Q: What does r2SCAN give for cubic Cs2NbI6 (Fm-3m) (+1.2% biaxial strain parallel to (110)) (remark: doubtful: a missing or small moment may come from starting with too little spin, or none)?
A: The DOS within ~0.2 eV of E_F is 1.186 states/eV per atom.

Q: What does BEEF-vdW give for SrCaPtCuAl4 (P1) (remark: doubtful: it includes the strain energy of another functional's geometry)?
A: The heat of formation is -0.52 eV/atom.

Task: estimate the PBEsol result for rhombohedral Rh4Ni (R-3m).
Answer: net magnetic moment μ 0.14 Bohr magnetons per atom

Task: estimate the HSE06 result for monoclinic NbP2 (C2/m) (+3% biaxial strain parallel to (001)).
Answer: strain-induced change in total energy 28.35 meV per atom and ⟨σ_∥⟩ (tension positive) 8.753 GPa

Q: What does PBEsol give for monoclinic Li2Ga2Se3Te (C2) (keeping the Li2Ga2S3Te lattice)?
A: The avg. NN distance r_NN is 2.396 Å and the avg. NN distance at the Se site (4 neighbors) is 2.384 Å.

Q: What does vdW-DF2 give for tetragonal Ag2MnSiS4 (I-42m) (two-up, one-down spin sequence)?
A: The maximum local spin moment is 4.217 μ_B and the energy difference ΔE with respect to the FM-initialised solution is -9.640 meV per Mn atom.

Q: What does PBEsol give for orthorhombic KNp2Te6 (Immm) (+3% biaxial strain in (001), no Poisson relaxation)?
A: The avg. NN distance r_NN is 3.100 Å, the shortest Np nearest-neighbour distance is 3.076 Å and the first-shell Np bond distance (max.) is 3.228 Å.

Task: estimate the PBEsol result for orthorhombic HfTa3Nb4 (Cmmm).
Answer: V/N 17.9 Å³/atom

Task: estimate the r2SCAN result for orthorhombic Mn3Fe2Co2 (Fmmm) (under 3 GPa pressure).
Answer: V/N 12.5 Å³/atom

Q: What does vdW-DF-cx give for orthorhombic ReMoSe4 (Cmm2)?
A: The DOS within ~0.2 eV of E_F is 0.481 states/eV per atom.

Task: estimate the r2SCAN result for rhombohedral BaIrF6 (R-3m) (+3% strain applied along the [11-20] axis) (remark: doubtful).
Answer: strain-induced change in total energy 2.002 meV per atom

Task: estimate the PBEsol result for tetragonal Rb2CaMgBi2 (P-4m2).
Answer: m_e* 0.09 m0

Q: What does PBEsol give for cubic RbKZnSe (F-43m)?
A: The longitudinal sound velocity v_l (polycrystalline) is 2.889 km/s, the isotropic aggregate V_S is 1.610 km/s, the elastic-constant Debye temperature T_D is 169.2 K and the harmonic average of the effective mass of holes over crystal directions is 0.581 m0.

Task: estimate the PBEsol+SOC result for NbRu4Ge3 (Pmmm).
Answer: DOS within ~0.2 eV of E_F 0.409 states/eV per atom

Task: estimate the PET-OMat-S (machine-learned potential) result for cubic LaAu (Pm-3m).
Answer: compression modulus 66 GPa

Q: What does PBEsol give for Cd2Ge3O8 (C2/m) (-1.2% uniaxial strain along [100])?
A: The m_e* is 0.24 m0.

Q: What does SCAN+rVV10 give for monoclinic InBiSe2 (C2/m) (remark: doubtful: it includes the strain energy of another functional's geometry)?
A: The heat of formation is -0.38 eV/atom.

Task: estimate the optPBE-vdW result for C4H4AlI3N2 (P-1) (on the lattice of C4H4GaI3N2) (remark: doubtful).
Answer: m_e* 4.76 m0

Task: estimate the HSE06 result for orthorhombic Cu2MnTiS4 (Fmm2).
Answer: heat of formation -0.97 eV/atom

Task: estimate the HSE06 result for TiTaCu5Pt (Pmm2).
Answer: calculated energy band gap 0.00 eV

Task: estimate the LDA result for trigonal ReCl6 (P-31m) (-2% biaxial strain parallel to (0001)).
Answer: DOS within ~0.2 eV of E_F 0.729 states/eV per atom and maximum local spin moment 0.001 μ_B

Q: What does PBEsol give for trigonal CGe13Si2 (P3m1) (+1% biaxial strain parallel to (0001))?
A: The V/N is 21.5 Å³/atom.

Task: estimate the PBEsol result for trigonal TaTi2Si2C5 (P3m1).
Answer: V/N 12.1 Å³/atom

Q: What does MEAM (force field) give for tetragonal MnNi5Fe2 (I4/mmm) (-2% biaxial strain parallel to (001))?
A: The strain-induced change in total energy is 9.253 meV per atom and the ⟨σ_∥⟩ (tension positive) is -6.674 GPa.